Calculations on Y8Si3AsTe3 [R-3m] with r2SCAN+rVV10 yield a C11 of 118 GPa, a C12 of 32.5 GPa, a C13 of 41.5 GPa, a C33 of 98.1 GPa, a C44 of 51.5 GPa and a C14 of -16.7 GPa.

Calculations on ZnAu2Sr8 [C2/m, monoclinic] with r2SCAN yield a local magnetic moment on Zn of 0.08 μ_B.